First-principles data

r²SCAN+rVV10 on rev-vdW-DF2 geometries run on bare Co(0001) substrate, ordered monolayer of the sulfonic acid C6H6O3S (R-SO3H → RSO3* + ½ H2, R = phenyl), 3.81 × 10¹⁴ molecules/cm², 2 per cell (remark: this kind of calculation missed its lab check; such changes were mostly too negative) finished: change in work function on coating = -2.69 eV
rev-vdW-DF2 run on bare rutile SnO2(110), ordered monolayer of the sulfonic acid C6H6O3S (R-SO3H → RSO3* + H*, R = phenyl, H* on a surface anion), 4.66 molecules per nm², 2 per cell (remark: this kind of calculation missed its lab check; sensitive to the slab's thickness; such changes were mostly too negative; not every molecule is bonded to the surface) finished: change in work function on coating (the step in the vacuum level, with no band bending) = -2.01 eV
r²SCAN+rVV10 on rev-vdW-DF2 geometries run on bare Al(111) substrate, ordered monolayer of the alcohol C18H38O (R-OH → RO* + ½ H2, R = octadecyl), 3.63 × 10¹⁴ molecules/cm², 1 per cell (remark: this kind of calculation missed its lab check; such changes were mostly too negative; a thicker slab binds a little more weakly) finished: change in work function on coating = -1.54 eV
BEEF-vdW on rev-vdW-DF2 geometries run on bare tetragonal SrTiO3(001), TiO2-ended, ordered monolayer of the thiol C6H6S (R-SH → RS* + H*, R = phenyl, H* on a surface anion), 4.95 × 10¹⁴ molecules/cm², 3 per cell (remark: this kind of calculation missed its lab check; such changes were mostly too negative; not every molecule is bonded to the surface; protons moved, so the layer isn't quite the equation's product) finished: change in work function on coating (the step in the vacuum level, with no band bending) = 0.46 eV
BEEF-vdW on rev-vdW-DF2 geometries run on bare Pt(111) substrate, ordered monolayer of the sulfonic acid C18H38O3S (R-SO3H → RSO3* + ½ H2, R = octadecyl), 4.28 × 10¹⁴ molecules/cm², 2 per cell (remark: this kind of calculation missed its lab check; such changes were mostly too negative; includes a rearrangement of the surface) finished: change in work function on coating = -1.26 eV
rev-vdW-DF2 run on bare (10-10) surface of AlN, ordered monolayer of the phosphonic acid C12H24F3O3P (R-PO(OH)2 → RPO3H* + H*, R = 12,12,12-trifluorododecyl, H* on a surface anion), 2.59 × 10¹⁴ molecules/cm², 2 per cell (remark: this kind of calculation missed its lab check; such changes were mostly too negative; protons moved, so the layer isn't quite the equation's product) finished: change in work function on coating (the step in the vacuum level, with no band bending) = 1.47 eV
BEEF-vdW on rev-vdW-DF2 geometries run on pristine m-ZrO2(001), ordered monolayer of the carboxylic acid C5H10O2 (R-COOH → RCOO* + H*, R = butyl, H* on a surface anion), 2.48 × 10¹⁴ molecules/cm², 2 per cell (remark: this kind of calculation missed its lab check; such changes were mostly too negative; the surface may rebuild to a lower form; includes a rearrangement of the surface) finished: change in work function on coating (the step in the vacuum level, with no band bending) = -1.42 eV
r²SCAN+rVV10 on rev-vdW-DF2 geometries run on bare Ti(0001) substrate, ordered monolayer of the amine C6H7N (R-NH2 → RNH2*, R = phenyl), 3.37 × 10¹⁴ molecules/cm², 1 per cell (remark: this kind of calculation missed its lab check; r2SCAN+rVV10's magnetism here may be an artefact; such changes were mostly too negative; a ring has leant over, and binds through its carbons; without spin, though the layer may be magnetic) finished: change in work function on coating = -2.30 eV
BEEF-vdW on rev-vdW-DF2 geometries run on bare Ir(111) substrate, ordered monolayer of the carboxylic acid C9H18O2 (R-COOH → RCOO* + ½ H2, R = octyl), 4.49 × 10¹⁴ molecules/cm², 2 per cell (remark: this kind of calculation missed its lab check; such changes were mostly too negative) finished: change in work function on coating = -1.99 eV
rev-vdW-DF2 run on bare WC(0001), ending in W, ordered monolayer of the amine C8H19N (R-NH2 → RNH2*, R = octyl), 4.55 molecules per nm², 1 per cell (remark: this kind of calculation missed its lab check; such changes were mostly too negative) finished: change in work function on coating = -2.79 eV
BEEF-vdW on rev-vdW-DF2 geometries run on bare Cu(100), ordered monolayer of the sulfonic acid C6H6O3S (R-SO3H → RSO3* + ½ H2, R = phenyl), 4.51 molecules per nm², 2 per cell (remark: this kind of calculation missed its lab check; such changes were mostly too negative) finished: change in work function on coating = -1.80 eV
BEEF-vdW on rev-vdW-DF2 geometries run on clean rutile GeO2 (110) surface, ordered monolayer of the alcohol C4H10O (R-OH → RO* + H*, R = butyl, H* on a surface anion), 4.2 × 10¹⁴ molecules/cm², 3 per cell (remark: this kind of calculation missed its lab check; sensitive to the slab's thickness; such changes were mostly too negative; protons moved, so the layer isn't quite the equation's product) finished: change in work function on coating (the step in the vacuum level, with no band bending) = -2.18 eV